DFT results

The (321) surface plane of PtZn$_{2}$Si [I$\bar{4}$2d, #122] was studied in r²SCAN (remark: perhaps lowered by a distortion), where its surface energy equals 0.0 J/m².

Within r2SCAN+rVV10 with the gap of HSE06, with independent particles, LiHfRhSn [F$\bar{4}$3m, #216] is found to have a highest principal refractive index at 1550 nm of 3.99.

The (120) surface plane of NaPb$_{2}$LaSnSe$_{5}$ [P1, #1] was studied in r²SCAN, where its surface energy equals 0.3 J/m².

Within r²SCAN, Y$_{2}$Bi$_{5}$Ga$_{2}$O$_{11}$ [Aem2, #39] is found to have a volume of 17 Å³ per atom.

The (01$\bar{1}$2) surface plane of Hf$_{3}$CN [R$\bar{3}$, #148] was studied in r²SCAN, where its surface energy equals 2.1 J/m².

YRh(BO$_{3}$)$_{2}$ [R32, #155] was studied in HSE06, where its calculated least direct gap equals 3.63 eV.

Within PBEsol, LiTi6C5O2 [R-3m] is found to have a phonon-limited resistivity at 300 K along the best direction of 18.58 μΩ cm, a ratio of the highest to the lowest resistivity by direction of 42.78, a phonon-limited resistivity at 77 K by Ziman's formula of 1.06 μΩ cm, a rise of the phonon-limited resistivity with temperature at 300 K of 0.541 % per K, a Drude lifetime of the electrons at 300 K of 20.0 fs and a plasma energy in PBEsol of 2.98 eV.

Within r²SCAN, In$_{5}$SnO$_{6}$(OH)$_{6}$ [P1, #1] is found to have a contrast of the reflectance between polarisations at 633 nm of 2 points, a mean ε2 of the transitions between bands from 800 to 2500 nm of 0.9, a mean absorption of a small sphere in water from 700 to 1350 nm of 27.5 μm² per μm³ and a mean absorption of a small sphere in water from 400 to 700 nm of 1.1 μm² per μm³.

Within r²SCAN, the (101) surface plane of Ba$_{2}$CdAs$_{2}$ [Pm, #6] (remark: may be polar) is found to have a surface energy of 0.6 J/m².

Within r2SCAN, of the electrons alone, at long wavelengths, Be2Si2C3 [I-4m2] is found to have a birefringence of 0.019 and a refractive index of 2.616.

Within r2SCAN+rVV10, the (100) surface plane of Sb$_{5}$Se$_{8}$ [F$\bar{4}$3m, #216] is found to have a work function of 4.8 eV.

Within r²SCAN, the (10$\bar{1}$0) surface plane of ReRuB$_{4}$ [P$\bar{6}$m2, #187] is found to have a surface energy of 3.0 J/m².

Within PBEsol, KZr5N6 [P-3m1] is found to have a resistivity at 300 K of a square wire 8 nm wide of 40.9 μΩ cm.

Within r2SCAN0, Ca$_{2}$Zr$_{3}$O$_{8}$ [C2/m, #12] is found to have a formation energy of -3.6 eV per atom.

Si2Te3 [C2/m] was studied in HSE06, where its volume equals 39 Å³ per atom.

Ba$_{4}$As$_{2}$Se [I$\bar{4}$2d, #122] was studied in HSE06, where its calculated least direct gap equals 1.80 eV.

When Mg2SiO4 (forsterite, Pnma) is measured, the thermal conductivity is 3.336 W/(m K) (ceramic). Within Boltzmann equation in r2SCAN, Mg2SiO4 [P-3m1] is found to have a share of the lattice thermal conductivity that is tunnelling between modes at 300 K by the Boltzmann equation in r2SCAN of 4.66 %, a ratio of the best direction's lattice thermal conductivity to the worst's at 300 K by the Boltzmann equation in r2SCAN of 2.34, a lattice thermal conductivity in its worst direction at 300 K by the Boltzmann equation in r2SCAN of 6.38 W/(m K), a mean width of the phonons, as a share of their frequency, at 300 K by the Boltzmann equation in r2SCAN of 1.32 % and a mean lattice thermal conductivity at 300 K by the Boltzmann equation in r2SCAN of 9.23 W/(m K).

orthorhombic LaGaO3 [Pnma] was studied in Boltzmann equation in r2SCAN, where its share of the lattice thermal conductivity that is tunnelling between modes at 600 K by the Boltzmann equation in r2SCAN equals 29.00 %, its ratio of the best direction's lattice thermal conductivity to the worst's at 600 K by the Boltzmann equation in r2SCAN equals 1.29, its lattice thermal conductivity in its worst direction at 600 K by the Boltzmann equation in r2SCAN equals 2.25 W/(m K), its mean width of the phonons, as a share of their frequency, at 600 K by the Boltzmann equation in r2SCAN equals 6.80 % and its mean lattice thermal conductivity in r2SCAN at 600 K equals 2.6 W/(m K).

Within r²SCAN, Be$_{3}$Sn$_{2}$P$_{4}$Se [F222, #22] is found to have a bulk modulus of 79 GPa.

V$_{2}$Mn$_{5}$Co$_{2}$Al$_{3}$ [P$\bar{3}$m1, #164] was studied in r²SCAN, where its density equals 6.19 g/cm³, its energy above competing phases equals 36 meV/atom, its cohesive energy equals 4.15 eV/atom and its states at Fermi level equals 0.53 per eV per atom.

filled skutterudite CeFe4P12 [Im-3] was studied in r²SCAN, where its density equals 5.22 g/cm³, its energy above competing phases equals -41 meV/atom and its cohesive energy equals 4.32 eV/atom.

Ni$_{5}$SnTe$_{2}$ [I4/mmm, #139] was studied in r2SCAN+rVV10 (remark: the magnetic order is undecided), where its magnetic moment equals 0.0 μB per atom.

InSbSeS2 [Pnma] was studied in HSE06, where its calculated least direct gap equals 2.04 eV.

Fe$_{4}$RuSi$_{5}$ [Pmma, #51] was studied in PBEsol, where its magnetic moment equals 0.0 μB per atom.

Be$_{2}$AlAsSe$_{2}$ [Cmc2$_{1}$, #36] was studied in HSE06, where its calculated band gap equals 3.1 eV.

Within r2SCAN+U, Mg$_{6}$Ni$_{3}$Mn$_{2}$O$_{12}$ [C2, #5] is found to have a largest atomic moment of 3.37 μB, a magnetisation of 0.31 T and a lead of parallel spins over the best other order of -53 meV per magnetic atom.

Within HSE06, LiCuO2 [I41/amd] is found to have a volume of 8 Å³ per atom.

Within HSE06, BaSnGeSbAs [Pm, #6] is found to have a calculated band gap of 0.3 eV.

Within Boltzmann equation in PET-MAD, on a structure that the potential relaxed and DFT didn't, Mg2SnTa2O9 [R-3c] (temperature: 300) is found to have a mean lattice thermal conductivity at 300 K by the Boltzmann equation in a learned potential of 6.37 W/(m K), a lattice thermal conductivity in its best direction at 300 K by the Boltzmann equation in a learned potential of 6.76 W/(m K), a lattice thermal conductivity in its worst direction at 300 K by the Boltzmann equation in a learned potential of 6.18 W/(m K), a ratio of the best direction's lattice thermal conductivity to the worst's at 300 K by the Boltzmann equation in a learned potential of 1.09, a mean lattice thermal conductivity with one isotope of each element at 300 K by the Boltzmann equation in a learned potential of 6.42 W/(m K) and a mean width of the phonons, as a share of their frequency, at 300 K by the Boltzmann equation in a learned potential of 1.68 %.

Within HSE06 with independent particles, at long wavelengths, Fe$_{2}$CoAs$_{2}$P$_{4}$ [P$\bar{1}$, #2] (wavelength: 248) is found to have a long-wave refractive index by independent particles on HSE06's bands of 3.90 and a long-wave birefringence by independent particles on HSE06's bands of 0.028.

PrZn2N2 [P-3m1] was studied in PBEsol, where its bulk modulus equals 145 GPa.

SiOF$_{6}$ [Cm, #8] was studied in r2SCAN+rVV10, where its magnetic moment equals 0.0 μB per atom.